DFT results

Calculations on the H-decorated Sn_In defect in the near-interface region of a-Al2O3 on bixbyite In2O3(001) (located in bixbyite-type In2O3 at a distance of 0.9 Å from interface 1) with r2SCAN (remark: one site in one model; not checked against measurements) yield a passivation reaction energy (negative if exothermic) exchanging atoms with H2 molecules (Fermi level at mid-gap of bixbyite In2O3) of -1.18 eV.
Calculations on near-interfacial V_O defect containing 2 added H atoms, a-HfO2 on a-InGa3Zn2O8 (d_int = 2.5 Å (in a-InGa3Zn2O8, from interface #1)) with r2SCAN (remark: one site in one model; includes a wider rearrangement of the stack; a lower structure may be missing; the passivant doesn't stay bonded at the defect; not checked against measurements) yield a passivation reaction energy (negative if exothermic) exchanging atoms with H2 molecules (Fermi level at mid-gap of amorphous InGa3Zn2O8) of -3.33 eV.
With r2SCAN, we obtain for near-interfacial V_O defect containing 2 added H atoms, a-HfO2 on a-InGaZn4O7 (d_int = 1.8 Å (in a-InGaZn4O7, from interface #1)) (remark: one site in one model; a lower structure may be missing; the passivant doesn't stay bonded at the defect; not checked against measurements) a passivation reaction energy (negative if exothermic) exchanging atoms with H2 molecules (Fermi level at mid-gap of amorphous InGaZn4O7) of -2.72 eV.
Calculations on substitutional hafnium (Hf_Ga) with additional hydrogen near the a-Al2O3/a-InGa3Zn2O8 heterointerface (d_int = 2.2 Å (in a-InGa3Zn2O8, from interface #1)) with HSE06 (remark: one site in one model; not checked against measurements) yield a passivation reaction energy (negative if exothermic) exchanging atoms with H2 molecules (Fermi level at mid-gap of amorphous InGa3Zn2O8) of -1.76 eV.
Calculations on an O vacancy with added 2 H near the interface of amorphous SiO2 on amorphous InGaZnO4 (model 2) (1.8 Å into the amorphous SiO2 from interface 2) with HSE06 (remark: one site in one model; the passivant doesn't stay bonded at the defect; its depth differs with its charge; not checked against measurements) yield a passivation reaction energy (negative if exothermic) exchanging atoms with H2 molecules (Fermi level at mid-gap of amorphous InGaZnO4) of -2.50 eV.
With HSE06, we obtain for a Si dangling bond (backed by three Si, a centre of the Pb family) with added H near the interface of model 3 of the SiO2/Si(001) interface (0.9 Å deep in Si, measured from interface 1) (remark: one site in one model; a lower structure may be missing; this method missed its lab check) a passivation reaction energy (negative if exothermic) exchanging atoms with H2 molecules (Fermi level at mid-gap of Si) of -1.17 eV.
Calculations on near-interfacial V_O defect containing 2 added H atoms, a-HfO2 on a-In3GaZn2O8 (d_int = 0.5 Å (in a-In3GaZn2O8, from interface #1)) with HISS (remark: one site in one model; a lower structure may be missing; the passivant doesn't stay bonded at the defect; a nearby site is lower; a lower state of another sort isn't counted; includes a wider rearrangement of the stack; not checked against measurements) yield a passivation reaction energy (negative if exothermic) exchanging atoms with H2 molecules (Fermi level at mid-gap of amorphous In3GaZn2O8) of -2.13 eV.
With HSE06, we obtain for O on As's site with added H near the interface of Al2O3 on As-terminated In0.5Ga0.5As(001) (distance from interface 1 4.4 Å, within In0.5Ga0.5As, upper (001) face ending in As and adjoining Al2O3) (remark: one site in one model; its depth differs with its charge; not checked against measurements) a passivation reaction energy (negative if exothermic) exchanging atoms with H2 molecules (Fermi level at mid-gap of In0.5Ga0.5As) of -0.21 eV.
Calculations on a C dangling bond (backed by three Si) with added H near the interface of SiO2 on the polar faces of 4H-SiC (model 3) (0.9 Å into the 4H-SiC from interface 2, the C face, (000-1), of 4H-SiC against SiO2) with HISS (remark: one site in one model; a lower structure may be missing; the same calculation in HSE06 missed its lab check) yield a passivation reaction energy (negative if exothermic) exchanging atoms with H2 molecules (Fermi level at mid-gap of 4H-SiC) of -2.21 eV.
With HSE06, we obtain for an N dangling bond (back-bonded to two Si atoms) with added H near the Si3N4/Si(001) interface (d_int = 4.1 Å (in a-Si3N4, from interface #2)) (remark: one site in one model; a lower structure may be missing; not checked against measurements) a passivation reaction energy (negative if exothermic) exchanging atoms with H2 molecules (Fermi level at mid-gap of Si) of -1.49 eV.
Calculations on a Si dangling bond (backed by two Si and one O) with added H near the interface of HfO2/SiO2 on Si(001) (model 2) (0.6 Å deep in Si, interface 4, bottom Si(001)/SiO2 interface) with HISS (remark: one site in one model; a lower structure may be missing; the same calculation in HSE06 missed its lab check) yield a passivation reaction energy (negative if exothermic) exchanging atoms with H2 molecules (Fermi level at mid-gap of Si) of -1.45 eV.
Calculations on an N dangling bond (backed by three Ga) with added H near the interface of Si3N4 on the polar faces of Al0.25Ga0.75N (N-face Al0.25Ga0.75N(000-1)/Si3N4, interface no. 2, 1.0 Å on the Al0.25Ga0.75N side) with r2SCAN (remark: one site in one model; a lower structure may be missing; not checked against measurements) yield a passivation reaction energy (negative if exothermic) exchanging atoms with H2 molecules (Fermi level at mid-gap of Al0.25Ga0.75N) of -1.94 eV.